Computed values

* Mg₄MnSe₂Te₃ (No. 44): LDA (remark: not the ground state) net magnetization 0.50 Bohr magnetons per atom
* AsBr₆CsLi₂ (No. 148): PET-MAD-S 1.6 (machine-learned potential) (remark: without LO-TO splitting) highest phonon wavenumber at q = 0 (without LO–TO splitting) 279 1/cm
* Cu₄LiNb (No. 216): r2SCAN volume 13.1 Å^3/atom
* Pb₅SrTe₆ (No. 12), (010)-plane biaxial strain: +3%: r2SCAN lattice constant a 8.291 Å, unit-cell parameter b 13.65 Å, c 8.287 Å, mass density 7.095 g/cm³, mean distance to the closest neighbouring atom 3.276 Å, minimum first-shell coordination distance d_min of Sr 3.339 Å
* F₄H₂KRb (No. 97), at a pressure of 2 GPa: r2SCAN (remark: without LO-TO splitting) highest phonon wavenumber at q = 0 (without LO–TO splitting) 1414 1/cm
* HfZrSnTe6 (P3m1): HSE12+SOC density of states within about 0.2 eV of the Fermi energy 0.105 states/eV per atom
* BeZn3S4 (R3m), +1.6% uniaxial strain along [1-100]: r2SCAN elastic strain energy 1.500 meV atom⁻¹, σ_uniaxial (tensile > 0) 1.644 GPa
* O₄SiTi (No. 119): SCAN (remark: doubtful) electron effective mass m* 3.88 m_0
* wulfenite (MoO₄Pb) (No. 88), at a pressure of 12 GPa: PBEsol frequency of the lowest Γ-point optical mode (negative values denote imaginary frequencies) 51.85 1/cm, average lattice thermal conductivity at room temperature 1.848 W/(m K), in-plane (⊥ c) lattice thermal conductivity at room temperature 1.918 W/(m K), phonon thermal conductivity along the c-axis at room temperature 1.708 W/(m K), κl,avg (300 K, no isotope scattering) 1.851 W/(m K) [observed: MoO4Pb (I41/a) at ambient pressure: thermal conductivity 1.5 W/(m K) (same along a and c), thermal conductivity 1.5 W/(m K) (along c); MoO4Pb (scheelite, I41/a) at ambient pressure: thermal conductivity 1.5 W/(m K) (single crystal, 298 K)]
* MoPt2Cu (P4/mmm): RPA@PBEsol (remark: doubtful: it includes the strain energy of another functional's geometry) formation energy -0.30 eV/atom
* In₄PSb₃ (No. 8), uniaxially strained by +1% along [001]: SevenNet-l3i5 (machine-learned potential) elastic strain energy 0.454 meV atom⁻¹, σ_uniaxial (tensile > 0) 0.440 GPa
* Al₂CaS₄ (No. 166), under +4.5% shear between [11̄00] and [0001]: PET-OMAD-S+D3(BJ) (machine-learned potential) frequency of the lowest Γ-point optical mode (negative values denote imaginary frequencies) 45.70 1/cm
* RbTlS (R3m): AFQMC E_coh per atom 2.875 eV/atom
* F₂O₃Te₂ (No. 2), (001)-plane biaxial strain: -1%: r²SCAN+D4 volume 14.2 Å^3/atom
* cubic antiperovskite AsMg₃N: PBEsol0 computed minimum vertical band gap 3.000 eV
* AgCuSe₄SiZn (No. 82): r²SCAN-L computed minimum vertical band gap 0.522 eV